We ran r²SCAN on La2Pt3AuZn4 (No. 115) and found that its mass density is 11.2 g/cm3. When Rb7K5O6 (No. 38) is calculated with r2SCAN+rVV10, the mean Rb Bader volume is 31.1 Å^3, the mean K Bader volume is 23.3 Å^3 and the mean O Bader volume is 23.9 Å^3.